At the r²SCAN-D4//ωB97X-D3(BJ) level, Cl⁻ production by DEA to gas-phase HfHCl2 with HfHCl as the neutral fragment (remark: not checked against measurements) shows a thermochemical threshold energy at 0 K of 1.97 eV.
According to r²SCAN-D4//ωB97X-D3(BJ), the SiH3O⁻ + AlH2 fragmentation channel in DEA to gaseous AlH2(OSiH3) (remark: not checked against measurements) has a thermochemical threshold energy at 0 K of 2.46 eV.
At the ωB97M-V//ωB97X-D3(BJ) level, the gas-phase dissociative electron attachment e⁻ + ZnH(NEt2) → Zn(NEt2)⁻ + H (remark: not checked against measurements) shows a thermochemical threshold energy at 0 K of 2.21 eV.
At the PBE0-D3(BJ)//ωB97X-D3(BJ) level, the gas-phase dissociative ionization e⁻ + RhMeCl2 → RhMeCl⁺ + Cl + 2 e⁻ (remark: not checked against measurements; a ground state's spin is unsure) shows a thermochemical threshold energy at 0 K of 11.66 eV.
At the ωB97M-V//ωB97X-D3(BJ) level, the gas-phase ion-pair formation e⁻ + SiH2(tBu) → SiH(tBu)⁺ + H⁻ + e⁻ (remark: not checked against measurements) shows a thermochemical threshold energy at 0 K of 9.79 eV.
At the B2GP-PLYP-D3(BJ)//ωB97X-D3(BJ) level, the gas-phase reaction e + LiH → H⁺ + Li + 2e (remark: not checked against measurements) shows a thermochemical threshold energy at 0 K of 15.84 eV.
According to B2GP-PLYP-D3(BJ)//ωB97X-D3(BJ), the gas-phase dissociative ionization e⁻ + CHF2CHF → C2HF3⁺ + H + 2 e⁻ (parent molecule: 1,2,2-trifluoroethyl radical) (remark: not checked against measurements) has a thermochemical threshold energy at 0 K of 11.75 eV.
According to CCSD(T)//ωB97X-D3(BJ), fragmentation of a free SeCl molecule into Se⁺ + Cl⁻ by inelastic electron scattering (remark: not checked against measurements) has a thermochemical threshold energy at 0 K of 8.67 eV.
At the CCSD(T)//ωB97X-D3(BJ) level, the gas-phase ion-pair formation e⁻ + Rh(C4H6) → Rh⁻ + 1,3-C4H6⁺ + e⁻ (ligand: butadiene) (remark: not checked against measurements; some of this molecule's thresholds have a large triples correction; an atom's spin-orbit lowering may be too small) shows a thermochemical threshold energy at 0 K of 10.05 eV.
At the PBE0-D3(BJ)//ωB97X-D3(BJ) level, the gas-phase DI channel e⁻ + TeO2Cl → 2e⁻ + TeOCl⁺ + O (remark: not checked against measurements) shows a thermochemical threshold energy at 0 K of 11.55 eV.
At the PBE0-D3(BJ)//ωB97X-D3(BJ) level, the gas-phase dissociative ionization e⁻ + SnMe3(OAc) → SnMe2(OAc) + CH3⁺ + 2 e⁻ (remark: not checked against measurements) shows a thermochemical threshold energy at 0 K of 12.87 eV.
According to CCSD(T)//ωB97X-D3(BJ), the Cl-loss channel forming MnO⁻ in DEA to gaseous MnOCl (remark: not checked against measurements; spin-contaminated) has a thermochemical threshold energy at 0 K of 2.35 eV.
According to r²SCAN-D4//ωB97X-D3(BJ), the gas-phase dissociative ionization e⁻ + AlH(SMe) → AlH⁺ + SMe + 2 e⁻ (remark: not checked against measurements) has a thermochemical threshold energy at 0 K of 10.67 eV.
According to PBE0-D3(BJ)//ωB97X-D3(BJ), the gas-phase dissociative electron attachment e⁻ + SiF3(OtBu) → SiF2(OtBu)⁻ + F (remark: not checked against measurements) has a thermochemical threshold energy at 0 K of 4.95 eV.
According to ωB97M-V//ωB97X-D3(BJ), the gas-phase ion-pair formation e⁻ + WBr2 → WBr⁺ + Br⁻ + e⁻ (remark: not checked against measurements) has a thermochemical threshold energy at 0 K of 8.42 eV.
According to B2GP-PLYP-D3(BJ)//ωB97X-D3(BJ), the gas-phase dissociative ionization e⁻ + TeMe(SiH3) → TeMe⁺ + SiH3 + 2 e⁻ (remark: not checked against measurements) has a thermochemical threshold energy at 0 K of 10.89 eV.
At the r²SCAN-D4//ωB97X-D3(BJ) level, the gas-phase dissociative ionization e⁻ + Ir(NMe2)2 → Ir(NMe2) + NMe2⁺ + 2 e⁻ (remark: not checked against measurements; a ground state's spin is unsure; the ion is taken intact, though it has a lower isomer) shows a thermochemical threshold energy at 0 K of 12.04 eV.
According to B2GP-PLYP-D3(BJ)//ωB97X-D3(BJ), the H-loss channel forming MoCl⁻ in DEA to gaseous MoHCl (remark: not checked against measurements; a ground state's spin is unsure) has a thermochemical threshold energy at 0 K of 1.32 eV.
According to r²SCAN-D4//ωB97X-D3(BJ), the gas-phase dissociative electron attachment e⁻ + SeMeBr → SeMe + Br⁻ (remark: not checked against measurements) has a thermochemical threshold energy at 0 K of -1.10 eV.
According to ωB97M-V//ωB97X-D3(BJ), the gas-phase dissociative ionization e⁻ + P(NMe2)2 → P(NMe2) + NMe2⁺ + 2 e⁻ (remark: not checked against measurements; a ground state's spin is unsure; the ion is taken intact, though it has a lower isomer) has a thermochemical threshold energy at 0 K of 11.54 eV.
According to B2GP-PLYP-D3(BJ)//ωB97X-D3(BJ), the gas-phase dissociative electron attachment e⁻ + AsH(NH2) → AsH + NH2⁻ (remark: not checked against measurements) has a thermochemical threshold energy at 0 K of 2.06 eV.
According to PBE0-D3(BJ)//ωB97X-D3(BJ), the gas-phase ion-pair formation e⁻ + SiEt4 → SiEt3⁺ + C2H5⁻ + e⁻ (remark: not checked against measurements) has a thermochemical threshold energy at 0 K of 9.98 eV.
According to B2GP-PLYP-D3(BJ)//ωB97X-D3(BJ), the gas-phase ion-pair formation e⁻ + Ge(tBu)Cl3 → GeCl3⁻ + tBu⁺ + e⁻ (remark: not checked against measurements) has a thermochemical threshold energy at 0 K of 6.10 eV.
According to B2GP-PLYP-D3(BJ)//ωB97X-D3(BJ), the gas-phase dissociative electron attachment e⁻ + MgH(NMe2) → MgH + NMe2⁻ (remark: not checked against measurements) has a thermochemical threshold energy at 0 K of 2.47 eV.
At the PBE0-D3(BJ)//ωB97X-D3(BJ) level, the gas-phase ion-pair formation e⁻ + YCl3(NCMe) → YCl3⁻ + MeCN⁺ + e⁻ (NCMe: acetonitrile) (remark: not checked against measurements) shows a thermochemical threshold energy at 0 K of 11.58 eV.
At the ωB97M-V//ωB97X-D3(BJ) level, the gas-phase dissociative ionization e⁻ + InBr3(NCMe) → InBr2(NCMe)⁺ + Br + 2 e⁻ (NCMe: acetonitrile) (remark: not checked against measurements) shows a thermochemical threshold energy at 0 K of 9.86 eV.
At the r²SCAN-D4//ωB97X-D3(BJ) level, the gas-phase ion-pair formation e⁻ + SnH3(iPr) → SnH3⁻ + iPr⁺ + e⁻ (remark: not checked against measurements) shows a thermochemical threshold energy at 0 K of 7.84 eV.
According to B2GP-PLYP-D3(BJ)//ωB97X-D3(BJ), the gas-phase dissociative ionization e⁻ + SnH2(thf) → SnH(thf) + H⁺ + 2 e⁻ (thf: tetrahydrofuran) (remark: not checked against measurements) has a thermochemical threshold energy at 0 K of 16.25 eV.
At the ωB97M-V//ωB97X-D3(BJ) level, the gas-phase ion-pair formation e⁻ + Zr(NH2)2(NMe2) → Zr(NH2)2⁺ + NMe2⁻ + e⁻ (remark: not checked against measurements) shows a thermochemical threshold energy at 0 K of 9.46 eV.
According to B2GP-PLYP-D3(BJ)//ωB97X-D3(BJ), the gas-phase dissociative electron attachment e⁻ + GaCl(NMe2) → GaCl + NMe2⁻ (remark: not checked against measurements) has a thermochemical threshold energy at 0 K of 0.45 eV.
At the B2GP-PLYP-D3(BJ)//ωB97X-D3(BJ) level, the gas-phase ion-pair formation e⁻ + IrCp(CO)(NMe3) → IrCp(CO)⁻ + NMe3⁺ + e⁻ (remark: not checked against measurements) shows a thermochemical threshold energy at 0 K of 7.90 eV.
At the PBE0-D3(BJ)//ωB97X-D3(BJ) level, electron-impact ion-pair formation from gas-phase MoSCl2 giving MoSCl⁺ and Cl⁻ (remark: not checked against measurements) shows a thermochemical threshold energy at 0 K of 8.87 eV.